First-principles data

Task: estimate the HSE result for fluorine interstitial (F_i) in amorphous InGaZnO4 (site where it relaxes to a fluoride ion in charge state -1, F coordinated to two In atoms at 2.21 and 2.32 Å, EF at the CBM, relative to ½F2) (remark: a learned potential made the glass; not checked against measurements; one site in one model).
Answer: formation energy in charge state -1 -2.97 eV

Task: estimate the r²SCAN result for Mn migration by the interstitial mechanism in TiSi2 [Fddd] (axes a < b < c) (remark: not checked against measurements).
Answer: migration energy for three-dimensional diffusion 0.60 eV and E_sol of Mn at the highest saddle point (μ_Mn = E_bulk) 2.99 eV

Task: estimate the HSE06-D3(BJ)//r2SCAN+rVV10 with a ωB97M-V cluster correction result for the reaction B2H6(g) → BH3* + BH3(g) (dissociative adsorption) at the two atoms of one dimer (bare Si and bare Si) on otherwise Cl-terminated Si(001)-(2×1) (slab model with a 2.36 nm² lateral cell) (remark: r2SCAN+rVV10 missed its lab check on barriers; the saddle covers only part of the step).
Answer: surface reaction barrier from the adsorbed reactant, E_act 0.41 eV, apparent barrier referenced to separated reactants -0.08 eV and overall energy barrier including desorption (largest rise from any state to a later one) 0.41 eV

Task: estimate the r2SCAN-D4/SMD//B3LYP-D4 result for the aqueous cleavage of the Ge-H bond of GeH(GeH3)2-H (a cluster model of germanium) by F⁻ with NH4⁺ (3 further explicit waters, etchant at 1 mol/L, its parts already together, direct path with no adduct) (remark: this method missed its lab check; the change with temperature is unreliable; ωB97M-V's barriers for Ge and SiGe are far above those from measured etch rates).
Answer: lg(k/s⁻¹) per bond from Eyring theory at 80 °C and c(preassociated etchant) = 1 mol/L -8.5